Simulation summary

Crystal; Symmetry; Method; Optical absorption edge at 1 μm⁻¹ (direct transitions only) [eV]; Calculated absorption threshold measured from the band-gap energy [eV]; Optical absorption edge at 10 μm⁻¹ (direct transitions only) [eV]; Direct contribution to the absorption coefficient at 589 nm [per μm]; Ideal PCE at 0.5 μm absorber thickness (direct transitions only) [%]
monoclinic MgBiF5; C2/c; r2SCAN shifted to the HSE06 gap + SOC; 5.81; 0.18; 5.86; 0.00; 0.0
rhombohedral MnNa3K3Cl8; R-3m; r2SCAN+U+rVV10 shifted to the HSE06 gap; 6.37; 1.09; 6.83; 0.00; 0.0
orthorhombic Bi3NaO4Cl2; Amm2; r2SCAN shifted to the HSE06 gap + SOC; 3.53; 0.43; 4.25; 0.00; 1.0
Bi3Zn2Ta3O14; R-3m; r2SCAN shifted to the HSE06 gap; 3.91; 0.26; 4.38; 0.00; 0.1
Ac(OH)Br2; P21/m; r2SCAN+rVV10 shifted to the HSE06 gap; 5.87; 0.56; 6.51; 0.00; 0.0
NaUICl4; C2/m; r2SCAN+U shifted to the HSE06 gap; 3.29; 0.28; 4.81; 0.00; 2.0
Sr5(BO3)3F; Pnma; r2SCAN shifted to the HSE06 gap; 6.86; 0.89; 7.26; 0.00; 0.0
rhombohedral YRbSe2; R-3m; r2SCAN+rVV10 shifted to the HSE06 gap; 3.62; 0.85; 3.66; 0.00; 0.6